Computed values

Cl4 K1 Rb1 Ru1 Se2 in I-4m2, no. 119 | MACE-MPA-0 (machine-learned potential) (remark: doubtful: it relaxed to a cell whose proportions differ from the given one's by over 8%) | formation energy per atom -0.94 eV/atom
MnFe2 in Cmcm | DFT-HSE06 | lowest optical-branch frequency at the BZ center (negative for an imaginary mode) 154.0 cm-1